Calculated properties

At the MACE-MPA-0 (machine-learned potential) level, Cu₂Au₄Ag₄Mn [Cm, no. 8] shows a GH of 28.90 GPa, a Young's modulus (Voigt–Reuss–Hill average) of 79.56 GPa, a frequency of the highest optical mode at Γ in the computed cell of 167.8 cm^-1, a ΔH_mix relative to MnAu₈Cu₂ (C2/m) and MnAg₈Cu₂ (C2/m) of -33.31 meV atom⁻¹, an isotropic Poisson ratio (VRH) of 0.377 and a polycrystalline longitudinal sound velocity of 3.399 km s⁻¹.

According to SevenNet-0 (machine-learned potential), barium metaniobate [Pbam, no. 55] has a GH of 48.09 GPa, a Young's modulus (Voigt–Reuss–Hill average) of 124.8 GPa and an isotropic Poisson ratio (VRH) of 0.297.

At the EAM (force field) level, W₅Ta₂ [R-3m, no. 166] shows a GH of 126.5 GPa, a Young's modulus (Voigt–Reuss–Hill average) of 328.1 GPa, an elastic modulus C11 of 446.9 GPa, an elastic modulus C12 of 188.4 GPa, an elastic modulus C13 of 177.7 GPa and an elastic modulus C33 of 443.8 GPa.

At the MACE-MPA-0 (machine-learned potential) level, AlGa₄Rh [I4/mcm, no. 140] shows a GH of 39.86 GPa, a Young's modulus (Voigt–Reuss–Hill average) of 103.7 GPa, an elastic modulus C11 of 132.4 GPa, an elastic modulus C12 of 56.03 GPa, an elastic modulus C13 of 52.44 GPa and an elastic modulus C33 of 205.1 GPa.

At the EAM (force field) level, Fe6PdNi5 [Cmmm] shows a GH of 47.76 GPa, a Young's modulus (Voigt–Reuss–Hill average) of 128.5 GPa, an isotropic Poisson ratio (VRH) of 0.345, a polycrystalline longitudinal sound velocity of 4.827 km s⁻¹, a polycrystalline transverse sound velocity of 2.345 km s⁻¹ and a Debye temperature ΘD from the average sound velocity of 345.4 K.

According to GFN1-xTB (tight binding), Al₄GaNAs₄ [Cm, no. 8] has a GH of 30.56 GPa, a Young's modulus (Voigt–Reuss–Hill average) of 79.68 GPa and an isotropic Poisson ratio (VRH) of 0.304.

At the SevenNet-l3i5 (machine-learned potential) level, nickel(II) aluminate spinel shows a GH of 43.85 GPa, a Young's modulus (Voigt–Reuss–Hill average) of 122.7 GPa, an elastic modulus C11 of 235.3 GPa, an elastic modulus C12 of 186.1 GPa, an elastic modulus C44 of 64.61 GPa and an isotropic Poisson ratio (VRH) of 0.399.

At the MACE-MPA-0 (machine-learned potential) level, In₄Sr₂Ba₃ [P-3m1, no. 164] shows a GH of 11.53 GPa, a Young's modulus (Voigt–Reuss–Hill average) of 29.05 GPa, an elastic modulus C11 of 39.46 GPa, an elastic modulus C12 of 19.59 GPa, an elastic modulus C13 of 5.99 GPa and an elastic modulus C33 of 40.43 GPa.

According to SevenNet-l3i5 (machine-learned potential), BiY₂La₂Sb [Imma, no. 74] has a GH of 14.35 GPa, a Young's modulus (Voigt–Reuss–Hill average) of 39.65 GPa, a frequency of the highest optical mode at Γ in the computed cell of 155.7 cm^-1, a ΔH_mix relative to LaYBi (P4/nmm) and LaYSb (P4/nmm) of 2.002 meV atom⁻¹, an isotropic Poisson ratio (VRH) of 0.382 and a polycrystalline longitudinal sound velocity of 3.310 km s⁻¹.

According to SevenNet-0+D3(BJ) (machine-learned potential), BaCaAl4O8 [Pm] has a GH of 55.83 GPa, a Young's modulus (Voigt–Reuss–Hill average) of 146.9 GPa, a frequency of the highest optical mode at Γ in the computed cell of 698.8 cm^-1, an isotropic Poisson ratio (VRH) of 0.316, a polycrystalline longitudinal sound velocity of 6.940 km s⁻¹ and a polycrystalline transverse sound velocity of 3.599 km s⁻¹.

At the Stillinger-Weber (force field) level, ZnHg₂SeTe₂ [Cm, no. 8] shows a GH of 18.07 GPa, a Young's modulus (Voigt–Reuss–Hill average) of 48.39 GPa, an isotropic Poisson ratio (VRH) of 0.339, a polycrystalline longitudinal sound velocity of 3.162 km s⁻¹, a polycrystalline transverse sound velocity of 1.561 km s⁻¹ and a Debye temperature ΘD from the average sound velocity of 168.2 K.

At the r2SCAN level, Ru3Ge [P63/mmc] shows a GH of 18.99 GPa, a Young's modulus (Voigt–Reuss–Hill average) of 55.66 GPa, an elastic modulus C11 of 304.8 GPa, an elastic modulus C12 of 286.2 GPa, an elastic modulus C13 of 204.1 GPa and an elastic modulus C33 of 458.8 GPa.

According to SevenNet-0+D3(BJ) (machine-learned potential), KGeF₂I [P2₁/m, no. 11] (remark: doubtful: it relaxed to a cell whose proportions differ from the given one's by over 8%) has a GH of 7.10 GPa, a Young's modulus (Voigt–Reuss–Hill average) of 18.38 GPa, a frequency of the highest optical mode at Γ in the computed cell of 502.2 cm^-1, an isotropic Poisson ratio (VRH) of 0.294, a polycrystalline longitudinal sound velocity of 2.648 km s⁻¹ and a polycrystalline transverse sound velocity of 1.429 km s⁻¹.

According to MACE-MPA-0 (machine-learned potential), TiZrLu₂O₇ [Imma, no. 74] has a GH of 93.66 GPa, a Young's modulus (Voigt–Reuss–Hill average) of 239.5 GPa, a frequency of the highest optical mode at Γ in the computed cell of 807.9 cm^-1, an isotropic Poisson ratio (VRH) of 0.279, a polycrystalline longitudinal sound velocity of 6.425 km s⁻¹ and a polycrystalline transverse sound velocity of 3.559 km s⁻¹.

According to PBEsol, LaBiTe [Pnma] has a GH of 33.14 GPa, a Young's modulus (Voigt–Reuss–Hill average) of 83.04 GPa, an isotropic Poisson ratio (VRH) of 0.253, a polycrystalline longitudinal sound velocity of 3.473 km s⁻¹, a polycrystalline transverse sound velocity of 1.997 km s⁻¹ and a Debye temperature ΘD from the average sound velocity of 208.7 K.

According to EAM (force field), Mo₃WTa [Cm, no. 8] has a GH of 117.0 GPa, a Young's modulus (Voigt–Reuss–Hill average) of 306.2 GPa, an isotropic Poisson ratio (VRH) of 0.308, a polycrystalline longitudinal sound velocity of 5.598 km s⁻¹, a polycrystalline transverse sound velocity of 2.950 km s⁻¹ and a Debye temperature ΘD from the average sound velocity of 388.8 K.

At the SevenNet-l3i5 (machine-learned potential) level, Ti4PtZn [P4/mmm] shows a GH of 36.17 GPa, a Young's modulus (Voigt–Reuss–Hill average) of 99.57 GPa, an elastic modulus C11 of 165.7 GPa, an elastic modulus C12 of 139.1 GPa, an elastic modulus C13 of 117.7 GPa and an elastic modulus C33 of 143.4 GPa.

According to PBEsol, Ag₃Sc₃Te₂Se₄ [C2/m, no. 12] has a GH of 24.42 GPa, a Young's modulus (Voigt–Reuss–Hill average) of 65.54 GPa, a ΔH_mix relative to ScAgTe₂ (P-3m1) and ScAgSe₂ (P-3m1) of 8.037 meV atom⁻¹, an isotropic Poisson ratio (VRH) of 0.342, a polycrystalline longitudinal sound velocity of 3.987 km s⁻¹ and a polycrystalline transverse sound velocity of 1.954 km s⁻¹.

At the PBEsol level, ReRbKBr₆ [F-43m, no. 216] (remark: not the ground state) shows a GH of 7.05 GPa, a Young's modulus (Voigt–Reuss–Hill average) of 18.08 GPa, a frequency of the highest optical mode at Γ in the computed cell of 216.5 cm^-1, a largest local spin magnetic moment μ_spin of 2.297 μ_B, an isotropic Poisson ratio (VRH) of 0.283 and a polycrystalline longitudinal sound velocity of 2.228 km s⁻¹.

At the LDA level, CsCaHClF [Pmmm] shows a GH of 21.03 GPa, a Young's modulus (Voigt–Reuss–Hill average) of 53.19 GPa, an isotropic Poisson ratio (VRH) of 0.265, a polycrystalline longitudinal sound velocity of 4.390 km s⁻¹, a polycrystalline transverse sound velocity of 2.483 km s⁻¹ and a Debye temperature ΘD from the average sound velocity of 292.3 K.

At the r2SCAN+D3(BJ) level, TaCl₃Br [C2/m, no. 12] shows a GH of 9.61 GPa, a Young's modulus (Voigt–Reuss–Hill average) of 24.57 GPa and an isotropic Poisson ratio (VRH) of 0.278.

At the vdW-DF2 level, arsenic [P2₁/c, no. 14] shows a GH of 8.59 GPa, a Young's modulus (Voigt–Reuss–Hill average) of 22.80 GPa and an isotropic Poisson ratio (VRH) of 0.327. Experimentally, As (R-3m) has a Young's modulus of 39 GPa.

According to SevenNet-0 (machine-learned potential), Mg₂SrF₆ [P-31m, no. 162] has a GH of 28.07 GPa, a Young's modulus (Voigt–Reuss–Hill average) of 73.28 GPa, an elastic modulus C11 of 106.8 GPa, an elastic modulus C12 of 46.58 GPa, an elastic modulus C13 of 45.93 GPa and an elastic modulus C33 of 79.53 GPa.

At the PET-MAD-S 1.6 (machine-learned potential) level, Al₂Cu₂Ag₃ [R3m, no. 160] shows a GH of 35.14 GPa, a Young's modulus (Voigt–Reuss–Hill average) of 94.28 GPa, an elastic modulus C11 of 153.1 GPa, an elastic modulus C12 of 79.03 GPa, an elastic modulus C13 of 64.94 GPa and an elastic modulus C33 of 168.7 GPa.